DFT results

crystal	space group	system	method	remark	result
Cs2Rb2BeSb2	R-3m	-	HSE06	-	computed VBM–CBM gap 1.81 eV
C₆H₇N₃	P2₁/c	-	HSE06	-	computed VBM–CBM gap 4.22 eV
TlCsGeF₆	P312	-	r²SCAN	-	electron DOS effective mass 1.2 m_0; NC (300 K) 3.3e+19 cm^-3; energy separation between the two lowest conduction bands 1.89 eV; valence-band hole effective mass 6.3 m_0; effective hole mass for density of states calculations 10 m_0; 300 K effective density of valence-band states NV 8.3e+20 cm^-3
La3RhNTe	P21/m	-	r2SCAN+rVV10	-	D(EF) 0.50 per eV per atom
Th2Se5	Pbcn	-	r²SCAN	-	splitting of the top two valence bands 0.00 eV
Co3Ga4	R-3m	-	r²SCAN	-	volume per atom 12.8 Å^3/atom
C₁₁H₁₆NO₅P	P2₁	-	r2SCAN+rVV10	-	Vzz(P) 4.23 ×10²¹ V/m²; electric field gradient asymmetry η at the phosphorus nucleus 0.44; Vzz(N) 2.92 ×10²¹ V/m²; electric field gradient asymmetry η at the nitrogen nucleus 0.52; N quadrupolar coupling constant CQ (absolute value) 1.44 MHz; N NQR frequency ν_NQR (highest line) 1.27 MHz
Ga₂MnY	Cmcm	-	r²SCAN	-	D(EF) 0.49 per eV per atom
europium selenide (EuSe)	Pm3̄m	-	r2SCAN+rVV10	-	plasma energy ħω_p 1.26 eV; root-mean-square Fermi velocity 2.65 ×10⁵ m/s; λ × ρ0 90.7 ×10⁻¹⁶ Ω m²; charge-current spin polarization Pj 100 %
Ta3NbTe8	R-3m	-	HSE06	-	computed VBM–CBM gap 0.00 eV
PtIrRhZr	Pmmm	193Ir Mössbauer spectrum	r²SCAN	-	Ir Mössbauer isomer shift with respect to iridium metal 0.53 mm/s
C₁₃H₁₆N₂O₄	P2₁	-	r2SCAN+rVV10	-	NN H–O separation 0.98 Å; NN C–H separation 1.08 Å; NN C–O separation 1.24 Å; NN C–N separation 1.33 Å; distance between nearest carbon atoms 1.34 Å
Tb₂BaO₄	Pnma	-	r²SCAN	-	electron DOS effective mass 0.71 m_0; NC (300 K) 1.5e+19 cm^-3; energy separation between the two lowest conduction bands 0.42 eV; valence-band hole effective mass 3.2 m_0; effective hole mass for density of states calculations 3.2 m_0; 300 K effective density of valence-band states NV 1.4e+20 cm^-3
Rb2Cr4O13	P21/c	-	r²SCAN	-	distance to the convex hull 20 meV/atom; E_coh 4.63 eV/atom; ρ_calc 3.03 g/cm^3
Co₄TiMg	F4̄3m	-	r²SCAN	-	μ_Mg -0.07 Bohr magnetons; μ_Ti -0.82 Bohr magnetons; μ_Co 1.71 Bohr magnetons
TaK₂F₈	P1̄	-	r²SCAN	-	total spin magnetization with SOC 1.00 μB per formula unit
Rh₆YGe₄	P6̄m2	-	r²SCAN	metallic, and in good metals electrons carry most of the heat	Pugh's ratio B/G 2.39; longitudinal sound velocity 5.60 km/s; transverse wave speed cT 2.90 km/s; mean sound speed 3.25 km/s; characteristic Debye temperature Θ 389 K; minimum phonon thermal conductivity 1.0 W/mK
YbLiSe₂	P6₃/mmc	-	HSE06	-	computed Eg^dir 1.36 eV
Rb2HgGeBr6	R-3	-	r2SCAN+rVV10	-	effective mass of electrons 0.24 m_0
Pd₆Ba₂BP	R3̄m	-	r²SCAN	-	NN Pd–B separation 2.16 Å; NN Pd–P separation 2.51 Å; NN Ba–Pd separation 3.21 Å
VAlCa₂O₆	P2₁/c	-	r²SCAN	-	Vzz(Ca) -1.78 ×10²¹ V/m²; electric field gradient asymmetry η at the calcium nucleus 0.84; Ca quadrupolar coupling constant CQ (absolute value) 1.76 MHz; Ca NQR frequency ν_NQR (highest line) 0.349 MHz; Vzz(Al) 0.083 ×10²¹ V/m²; electric field gradient asymmetry η at the aluminum nucleus 0.79
IrFeSrAs₂	I4̄m2	-	r²SCAN	-	orbital-resolved DOS at EF for Sr 4d (eV⁻¹ per Sr atom) 0.32; orbital-resolved DOS at EF for Fe 3d (eV⁻¹ per Fe atom) 1.11; orbital-resolved DOS at EF for Ir 5d (eV⁻¹ per Ir atom) 0.83; orbital-resolved DOS at EF for As 4s (eV⁻¹ per As atom) 0.023; orbital-resolved DOS at EF for As 4p (eV⁻¹ per As atom) 0.30
CrTiSe3	P21/m	-	HSE06	-	computed Eg^dir 0.61 eV
ordered CaSe₀.₅S₀.₅	P4/mmm	-	r2SCAN shifted to the HSE06 gap	-	refractive index n (λ → ∞) 2.18; ε_inf 4.77; RI at 589 nm 2.28; zero-frequency electronic birefringence Δn(0) 0.002; birefringence (λ = 589 nm) 0.003; Abbe number Vd 17